Calculated properties

When Li3Mn3Sn2 [C2/m, monoclinic] is calculated with r²SCAN, the density is 5.17 g/cm³, the energy above competing phases is 20 meV/atom, the cohesive energy is 2.87 eV/atom and the states at Fermi level is 0.29 per eV per atom.

We ran r²SCAN+U on CrNbO4 [P2/c, monoclinic] and found that its density is 5.42 g/cm³ and its energy above competing phases is -22 meV/atom.

We ran r²SCAN+rVV10 on NaCa2SbO [P4/mmm] and found that its density is 3.83 g/cm³, its energy above competing phases is 29 meV/atom and its cohesive energy is 4.11 eV/atom.

When PdP2 (monoclinic, C2/c) is measured, the density is 5.631 g/cm³ (single crystal, X-ray density, single-crystal X-ray diffraction). We ran r²SCAN on PdP2 [Pa-3] and found that its density is 5.91 g/cm³, its energy above competing phases is 59 meV/atom and its cohesive energy is 4.06 eV/atom.

We ran r²SCAN+rVV10 on Cu2GeTe2Se [Imm2, orthorhombic] and found that its density is 6.00 g/cm³, its energy above competing phases is 30 meV/atom, its cohesive energy is 3.48 eV/atom and its states at Fermi level is 0.20 per eV per atom.

When MgAlSiP3 [Cm, monoclinic] is calculated with r²SCAN, the density is 2.29 g/cm³, the energy above competing phases is 35 meV/atom and the cohesive energy is 3.92 eV/atom.

We ran r²SCAN on Y2GaPb5 [P4/mmm, tetragonal] and found that its density is 9.79 g/cm³, its energy above competing phases is 66 meV/atom, its cohesive energy is 3.51 eV/atom and its states at Fermi level is 0.49 per eV per atom.

We ran r²SCAN+rVV10 on NaLiPbSnBi6 [P3m1, trigonal] and found that its density is 8.22 g/cm³, its energy above competing phases is 42 meV/atom, its cohesive energy is 2.58 eV/atom and its states at Fermi level is 0.18 per eV per atom.

We ran GGA-PBEsol on Mg14Ti7O12N9 [P-3m1] and found that its density is 4.18 g/cm³, its energy above competing phases is 5 meV/atom and its states at Fermi level is 0.14 per eV per atom.

When PbGeTeSe [R3m, rhombohedral] is calculated with r²SCAN+rVV10, the density is 7.14 g/cm³, the energy above competing phases is 44 meV/atom and the cohesive energy is 3.40 eV/atom.

We ran r²SCAN on Nd2BiHfO4 [P4/mmm, tetragonal] and found that its density is 8.80 g/cm³, its energy above competing phases is 141 meV/atom and its states at Fermi level is 0.07 per eV per atom.

When LiMg3Zr4N8 [P-4m2, tetragonal] is calculated with r²SCAN, the density is 5.05 g/cm³, the energy above competing phases is 85 meV/atom, the cohesive energy is 5.71 eV/atom and the states at Fermi level is 0.24 per eV per atom.

When La5Ni2B2N5 [I4/mmm, tetragonal] is calculated with r²SCAN, the density is 6.98 g/cm³, the energy above competing phases is 16 meV/atom, the cohesive energy is 5.92 eV/atom and the states at Fermi level is 0.25 per eV per atom.

When Tl2HfF6 [P-3m1, trigonal] is calculated with r²SCAN+rVV10, the density is 7.80 g/cm³ and the cohesive energy is 5.04 eV/atom.

We ran r²SCAN+rVV10 on Ga4GeSe4 [I-4, tetragonal] and found that its density is 5.11 g/cm³, its energy above competing phases is 19 meV/atom and its cohesive energy is 3.58 eV/atom.

When Sc2MoC3 [C2/m, monoclinic] is calculated with r²SCAN, the density is 5.35 g/cm³, the cohesive energy is 6.58 eV/atom and the states at Fermi level is 0.173 per eV per atom.

We ran r²SCAN on Pt7I8Br6 [Cmce, orthorhombic] and found that its density is 6.57 g/cm³, its energy above competing phases is 34 meV/atom and its cohesive energy is 2.99 eV/atom.

We ran r²SCAN on Pm5Ni2 [C2/c, monoclinic] and found that its density is 7.39 g/cm³, its energy above competing phases is -2 meV/atom and its states at Fermi level is 0.99 per eV per atom.

We ran r²SCAN+rVV10 on Cu3VSeS3 [R3m, rhombohedral] and found that its density is 4.43 g/cm³, its energy above competing phases is -1 meV/atom and its cohesive energy is 4.32 eV/atom.

We ran r²SCAN on Zr5C3N2 [I4/mmm, tetragonal] and found that its density is 6.82 g/cm³, its energy above competing phases is 11 meV/atom, its cohesive energy is 7.50 eV/atom and its states at Fermi level is 0.22 per eV per atom.

When In3Br4 [Pm-3m, cubic] (spin-restricted) is calculated with r²SCAN+rVV10, the density is 4.71 g/cm³, the cohesive energy is 2.65 eV/atom and the states at Fermi level is 0.367 per eV per atom.

When NaAu2Tl [Cmcm, orthorhombic] is calculated with r²SCAN, the density is 11.46 g/cm³, the cohesive energy is 2.70 eV/atom and the states at Fermi level is 0.292 per eV per atom.

We ran r²SCAN on Y5As4Se [I4/m, tetragonal] and found that its density is 5.58 g/cm³, its energy above competing phases is -1 meV/atom, its cohesive energy is 5.37 eV/atom and its states at Fermi level is 0.19 per eV per atom.

When CoZnIn2 [P42/mnm, tetragonal] is calculated with r²SCAN, the density is 7.89 g/cm³, the energy above competing phases is 8 meV/atom and the cohesive energy is 2.77 eV/atom.